Simulation summary

* RP-phase Sr4Ti3O10 co-doped with 1 La at the Sr site and 1 Sc at the Ti site per 2 f.u., lowest-energy arrangement found, stress-free, space group P1, axes of the ideal Ruddlesden-Popper cell with a ≤ b: LDA (remark: the same calculation in r2SCAN+rVV10 missed its lab check; the Ruddlesden-Popper cell can't hold tilts that may lower it; the cell is polar, so this may be a frozen ferroelectric's response) soft-mode wavenumber along a 114 1/cm, ω_soft (E ∥ b) 114 1/cm, frequency of the c-polarised soft phonon 190 1/cm, soft-mode dielectric strength normalised to the sum over all polar phonons (E ∥ a) 0.17, fractional soft-mode contribution to ε_ion along b 0.13, c-axis soft-mode contribution normalized to the c-axis ionic dielectric constant 0.14